First-principles data

[r2SCAN] CaCo2P2 [P4/nmm]: shear modulus G = 70 GPa, Young's modulus = 178 GPa
[r2SCAN] rhombohedral Mn3Rh4Ge [R-3m, #166]: shear modulus G = 80 GPa, Young's modulus = 207 GPa
[r2SCAN+U] monoclinic KMo3O8 [C2/c, #15]: shear modulus G = 15 GPa, Young's modulus = 38 GPa
[r2SCAN+U] Cu2O(SO4) [Fddd]: shear modulus G = 39 GPa, Young's modulus = 104 GPa
[r2SCAN] trigonal Co3H2 [P-31c, #163]: shear modulus G = 126 GPa, Young's modulus = 317 GPa
[r2SCAN] rhombohedral Hf3W2Tc4Zn [R3m, #160]: shear modulus G = 54 GPa, Young's modulus = 148 GPa
[r2SCAN] tetragonal LiMg6GaO8 [P4/mmm, #123]: shear modulus G = 124 GPa, Young's modulus = 297 GPa
[PBEsol] orthorhombic Nb4Fe2Ge [Cmmm, #65]: shear modulus G = 104 GPa, Young's modulus = 267 GPa
[r2SCAN] monoclinic NiCoSeS3 [P2_1, #4]: shear modulus G = 60 GPa, Young's modulus = 150 GPa
[r2SCAN] rhombohedral Fe8Si [R-3, #148]: shear modulus G = 82 GPa, Young's modulus = 213 GPa
[r2SCAN] orthorhombic GaRuO4 [Cmmm, #65]: shear modulus G = 89 GPa, Young's modulus = 232 GPa
[r2SCAN+rVV10] tetragonal NaCdOF [P4/mmm, #123]: shear modulus G = 46 GPa, Young's modulus = 120 GPa
[r2SCAN] cubic Cr3Sb [Pm-3n, #223]: shear modulus G = 32 GPa, Young's modulus = 84 GPa
[r2SCAN+U] orthorhombic CuMnCrO4 [Imma, #74]: shear modulus G = 70 GPa, Young's modulus = 186 GPa
[r2SCAN] hexagonal Mg2Sn3O8 [P6_3mc, #186]: shear modulus G = 63 GPa, Young's modulus = 163 GPa
[r2SCAN] Ca5P8 [C2/m]: shear modulus G = 42 GPa, Young's modulus = 100 GPa